Calculated properties

## Ga3PBi2 in P4/mmm
WC results
density of states within about 0.2 eV of the Fermi level: 0.449 states/eV per atom

## RbNiO6I in P312
DFT-PBEsol results
remark: doubtful: two programs disagree under PBEsol
median energy of the optical transitions: 3.510 eV

## BaZnSb2 in P4/nmm, +2.4% biaxial strain in the (001) plane
DFT-HSE06 results
energy relative to the unstrained cell: 9.929 meV/atom
mean in-plane stress, positive in tension: 2.066 GPa

## krypton in P6_3/mmc
MS-B86bl results
remark: doubtful
hole mass (harmonic mean over directions): 3.434 m_e

## Pd6AuCu2Sn3 in Pmmm
SevenNet-0 (machine-learned potential) results
volume: 16 Å³/atom

## RhRu7 in Fm-3m
DFT-r2SCAN results
density: 12.35 g/cm³
mean distance to the nearest neighbour: 2.680 Å
lattice constant a: 7.582 Å
mean distance from the Rh site to its 12 nearest neighbours: 2.680 Å

## Mg2Fe3In in R-3m
DFT-PBEsol results
density of states within about 0.2 eV of the Fermi level: 0.883 states/eV per atom
spin polarisation near the Fermi level: -46.11 %
largest spin moment on one atom: 2.265 μB
magnetocrystalline anisotropy (positive for an easy axis): -0.201 meV/atom
magnetocrystalline anisotropy per volume (positive for an easy axis): -2.074 MJ/m³
orbital moment of the most magnetic element: 0.050 μB

## KNaMnH6 in P4/nmm
DFT-PBEsol results
net moment: 0.3 μB/atom

## Ba2FeO5 in I4mm, ferromagnetic alignment
SCAN+rVV10 results
spin polarisation near the Fermi level: 47.87 %
largest spin moment on one atom: 1.927 μB

## SrAu3Al2 in P6/mmm
SevenNet-0 (machine-learned potential) results
shear modulus (Hill average): 17.54 GPa
Young's modulus (Hill average): 49.30 GPa
elastic constant C11: 98.72 GPa
elastic constant C12: 67.14 GPa
elastic constant C13: 87.83 GPa
elastic constant C33: 144.1 GPa

## ordered KSbS0.5Se1.5 in P1, pressurized to 2 GPa
DFT-HSE06 results
lattice constant a: 6.257 Å
lattice constant b: 6.375 Å
lattice constant c: 7.023 Å
density: 4.109 g/cm³
mean distance to the nearest neighbour: 2.677 Å
shortest distance from Sb to its first shell of neighbours: 2.420 Å

## MgAu2Ga in P63/mmc, +1.5% biaxial strain in the (11-20) plane, other dimensions held
DFT-r2SCAN results
mean distance to the nearest neighbour: 2.723 Å
shortest distance from Ga to its first shell of neighbours: 2.662 Å
longest distance from Ga to its first shell of neighbours: 2.686 Å

## C16H14IN3O2 in P1
vdW-DF-cx results
remark: doubtful
mean electron mass: 7.78 m_e

## C5H4N2O3Se2 in P-1
GW (G0W0 from r2SCAN) results
calculated band gap: 4.3 eV

## Bi2RuAlO6 in R-3
DFT-PBEsol results
density of states within about 0.2 eV of the Fermi level: 0.443 states/eV per atom
spin polarisation near the Fermi level: -85.91 %
largest spin moment on one atom: 0.719 μB

## V4MnIr5 in P4/mmm
DFT (LDA) results
net moment: 0.1 μB/atom